We ran r²SCAN on Co5MnTi6 (Immm) and found that its number of electrons in occupied 3d states per Ti atom is 2.9, its occupied Ti 3d band center relative to the Fermi level is -2.28 eV, its number of electrons in occupied 3d states per Mn atom is 6.1, its occupied Mn 3d band center relative to the Fermi level is -1.54 eV, its number of electrons in occupied 3d states per Co atom is 7.8 and its occupied Co 3d band center relative to the Fermi level is -2.57 eV.
When IrNi6Rh (P-6m2) is calculated with r²SCAN, the number of electrons in occupied 3d states per Ni atom is 8.7, the occupied Ni 3d band center relative to the Fermi level is -2.38 eV, the number of electrons in occupied 4d states per Rh atom is 8.4, the occupied Rh 4d band center relative to the Fermi level is -3.17 eV, the number of electrons in occupied 5d states per Ir atom is 8.1 and the occupied Ir 5d band center relative to the Fermi level is -3.58 eV.
We ran r²SCAN on Rb3NaPb2F9 (P-3m1) and found that its number of electrons in occupied 2p states per F atom is 5.7 and its occupied F 2p band center relative to the Fermi level is -3.70 eV.
When C3Cr2Ge3Ti4 (C2/c) is calculated with r²SCAN, the number of electrons in occupied 4p states per Ge atom is 2.9, the occupied Ge 4p band center relative to the Fermi level is -3.53 eV, the number of electrons in occupied 2p states per C atom is 3.3 and the occupied C 2p band center relative to the Fermi level is -4.03 eV.
We ran r²SCAN on Cu4LaNi2 (I4/mmm) and found that its number of electrons in occupied 5d states per La atom is 2.8, its occupied La 5d band center relative to the Fermi level is -3.15 eV, its number of electrons in occupied 4f states per La atom is 0.2, its occupied La 4f band center relative to the Fermi level is -2.54 eV, its number of electrons in occupied 3d states per Ni atom is 8.9 and its occupied Ni 3d band center relative to the Fermi level is -1.46 eV.
We ran r²SCAN on CoFe2Pt9 (P4/mmm) and found that its number of electrons in occupied 3d states per Fe atom is 6.4, its occupied Fe 3d band center relative to the Fermi level is -4.14 eV, its number of electrons in occupied 3d states per Co atom is 7.5, its occupied Co 3d band center relative to the Fermi level is -2.87 eV, its number of electrons in occupied 5d states per Pt atom is 9.0 and its occupied Pt 5d band center relative to the Fermi level is -3.65 eV.
When Mg4Ni3In8 (P-4m2) is calculated with r²SCAN, the number of electrons in occupied 3d states per Ni atom is 9.0, the occupied Ni 3d band center relative to the Fermi level is -1.77 eV, the number of electrons in occupied 5s states per In atom is 1.4, the occupied In 5s band center relative to the Fermi level is -5.39 eV, the number of electrons in occupied 5p states per In atom is 2.3 and the occupied In 5p band center relative to the Fermi level is -3.25 eV.
We ran r2SCAN+U on BaMnNpO5 (C2/c) and found that its number of electrons in occupied 5f states per Np atom is 3.5, its occupied Np 5f band center relative to the valence band maximum is -2.10 eV, its number of electrons in occupied 2p states per O atom is 4.8 and its occupied O 2p band center relative to the valence band maximum is -2.93 eV.
We ran r²SCAN on Gd3Rh2Cd3 (P-62m) and found that its number of electrons in occupied 5d states per Gd atom is 2.3, its occupied Gd 5d band center relative to the Fermi level is -2.11 eV, its number of electrons in occupied 4f states per Gd atom is 7.0, its occupied Gd 4f band center relative to the Fermi level is -5.24 eV, its number of electrons in occupied 4d states per Rh atom is 8.5 and its occupied Rh 4d band center relative to the Fermi level is -2.22 eV.
When C13H18N2O6 (P-1) is calculated with r2SCAN+rVV10, the number of electrons in occupied 2p states per N atom is 3.7 and the occupied N 2p band center relative to the valence band maximum is -5.40 eV.
When Sr6BiAl(BO3)6 (R-3) is calculated with r²SCAN, the number of electrons in occupied 6s states per Bi atom is 1.9, the occupied Bi 6s band center relative to the valence band maximum is -7.92 eV, the number of electrons in occupied 6p states per Bi atom is 1.2, the occupied Bi 6p band center relative to the valence band maximum is -4.39 eV, the number of electrons in occupied 3p states per Al atom is 0.8 and the occupied Al 3p band center relative to the valence band maximum is -5.38 eV.
When InO4P (C2221) is calculated with r²SCAN, the number of electrons in occupied 2p states per O atom is 4.9 and the occupied O 2p band center relative to the valence band maximum is -2.42 eV.
When Ga5O14Y3Zr (P321) is calculated with r²SCAN, the number of electrons in occupied 4d states per Zr atom is 1.7, the occupied Zr 4d band center relative to the valence band maximum is -2.86 eV, the number of electrons in occupied 2p states per O atom is 4.9 and the occupied O 2p band center relative to the valence band maximum is -1.80 eV.
When PdGe4 (P4/nbm) is calculated with r2SCAN+rVV10, the number of electrons in occupied 4d states per Pd atom is 9.2, the occupied Pd 4d band center relative to the Fermi level is -4.24 eV, the number of electrons in occupied 4s states per Ge atom is 1.6, the occupied Ge 4s band center relative to the Fermi level is -8.11 eV, the number of electrons in occupied 4p states per Ge atom is 2.4 and the occupied Ge 4p band center relative to the Fermi level is -4.02 eV.
When C40H24CuN6O6 (P-1) is calculated with r2SCAN+rVV10, the number of electrons in occupied 2p states per C atom is 2.8, the occupied C 2p band center relative to the valence band maximum is -5.14 eV, the number of electrons in occupied 2p states per O atom is 4.5 and the occupied O 2p band center relative to the valence band maximum is -3.11 eV.
When HfN2Sc (P63/mmc) is calculated with r²SCAN, the number of electrons in occupied 3d states per Sc atom is 1.6, the occupied Sc 3d band center relative to the Fermi level is -3.61 eV, the number of electrons in occupied 5d states per Hf atom is 2.2, the occupied Hf 5d band center relative to the Fermi level is -4.86 eV, the number of electrons in occupied 2p states per N atom is 4.2 and the occupied N 2p band center relative to the Fermi level is -4.85 eV.